[r2SCAN+rVV10] Sr2SiS4 [P21/m], (10-1) surface: ionization potential = 4.72 eV
[r²SCAN] M′-type samarium orthotantalate (010) surface: E_ads (H2O, metal/metalloid ion site) = -1.01 eV, E_ads (NH3, metal/metalloid ion site) = -1.03 eV, adsorption energy difference (H2O minus NH3) at a metal or metalloid cation site = 0.02 eV
[r2SCANh] Sr8Hf7VN16 [C2/m]: calculated energy band gap = 1.07 eV
[r2SCAN+rVV10] Sn8Cd7NbSb8As8 [P1]: bulk modulus = 50 GPa
[r²SCAN] sodium palladium sulfide NaPd2S3 [P-3m1], (0001) slab: γ_surf = 0.23 J/m2
[HSE] Al2MgGeN4 [I-42m]: calculated direct band gap = 4.71 eV, calculated band gap with SOC = 4.70 eV
[Slack's formula on r2SCAN+rVV10's elastic constants] lithium cadmium indium selenide LiCdInSe3 [P21]: lattice thermal conductivity at 300 K from the Slack model = 0.5 W/(m·K)
[r2SCAN+rVV10] scandium indium sulfide Sc3InS6 [Fdd2]: ionisation energy of a hydrogen-like donor = 39.9 meV, hydrogenic donor radius = 8.5 Å, static relative permittivity ε_r screening a point charge = 19.7
[r²SCAN] yttrium scandium oxide Y3ScO6 [Ia-3]: optical dielectric constant = 3.89, lowest zone-centre optical mode frequency = 125 1/cm, top of the phonon spectrum at Γ with the LO–TO correction applied = 634 1/cm
[RPBE] hafnium zirconium oxide HfZrO [P21/c] (remark: +1.06 eV on another face): E_ads(H) − E_ads(OH) (RPBE) = 1.26 eV
[RPBE] Li-Mg-Ga compound LiMg3Ga8 [P3m1], (10-11) slab (remark: relaxed again to a volume 9% larger than its try's): H adsorption energy (RPBE) = 0.14 eV
[HSE] Pb2Bi2Se5 [P-3m1]: calculated direct band gap = 0.92 eV, calculated band gap with SOC = 0.28 eV
[r2SCAN+rVV10] yttrium lead sulfide Y4PbS2 [Cmcm], (130) slab: work function = 3.34 eV
[DFT-LDA] NdNi6Ge4 [P-6m2]: shear elastic modulus = 64 GPa, Young's modulus = 172 GPa
[r²SCAN] Sm4BaSi3O12Se [P-6]: mean atomic volume = 14.0 Å³/atom
[r²SCAN] calcium monoaluminate [P21]: ionisation energy of a hydrogen-like donor = 128.5 meV, hydrogenic donor radius = 6.9 Å, static relative permittivity ε_r screening a point charge = 8.6
[r²SCAN] niobium zinc nitride Nb3Zn3N [Fd-3m], V_N^0, N-rich regime: formation energy E_f = 3.64 eV
[r2SCAN+rVV10] hafnium indium nitride Hf3InN [Pm-3m]: total magnetic moment per atom = 0.00 μB/atom
[r2SCANh] yttrium niobium nitride YNbN2 [P63/mmc]: mean atomic volume = 12.1 Å³/atom
[r²SCAN] Sc5As2S [Pnma]: bulk modulus = 95 GPa
[G₀W₀@r2SCAN] KH2AsO4 [Fdd2]: one-shot GW band gap = 7.76 eV
[r²SCAN] Co-Ru compound CoRu3 [P63/mmc]: heat of formation = 0.13 eV per atom
[r²SCAN] hafnium arsenide Hf7As4 [C2/m], Al_i: single-atom aluminum binding energy in the host = -1.39 eV, voltage on addition of one Al atom = -0.46 V, effective volume of one added aluminum atom = 13.1 Å³, Al-induced change in net cell magnetic moment (one atom added) = -1.76 μB
[r2SCAN+rVV10] tungsten aluminum silicide W2AlSi3 [P3112]: heat of formation = -0.28 eV per atom
[r²SCAN] β-iron monoboride (210) surface [Pnma]: γ_surf = 2.16 J/m2
[the study of a defect (r2SCAN+rVV10, against HSE06's band edges)] tin selenide SnSe5 [C2/m], F_i: defect formation energy at mid-gap under the most favorable growth conditions = 0.68 eV, energy to form the interstitial from its elemental reservoir at a mid-gap Fermi level = -2.42 eV
[r²SCAN] ScCo2Si2 [I4/mmm]: bulk modulus = 172 GPa
[r²SCAN] Ga8As7N (110) surface [F-43m] (remark: on the Ga3As4 side of (110), next to As and Ga): ΔE‡_diss(H2*, r²SCAN) = 0.77 eV, dissociative adsorption barrier of gas-phase H2 (r2SCAN) = 0.719 eV, DFT-r2SCAN transition-state energy for bond cleavage in H2 = 0.72 eV
[r²SCAN] alpha-Zr5Si4, Ru at infinite dilution: dissolution energy of ruthenium = -0.01 eV, solution energy of Ru at the solubility limit = 1.00 eV, V(cell with one Ru solute) − V(pristine cell) = -13.0 Å³
[r²SCAN] hafnium oxide Hf5O2 [C2/c]: density ρ = 13.42 g/cm³, energy above the convex hull of competing phases = 24 meV atom⁻¹, E_coh = 7.00 eV per atom, density of states at the Fermi energy = 0.26 per eV per atom
[HSE06+D3] Ge3Te2Se [P-3m1]: calculated direct band gap = 0.22 eV, calculated band gap with SOC = 0.09 eV, density ρ = 6.46 g/cm³, energy above the convex hull of competing phases = 39 meV atom⁻¹
[r²SCAN] Mo3ZrB2C2 [Amm2]: total magnetic moment per atom = 0.00 μB/atom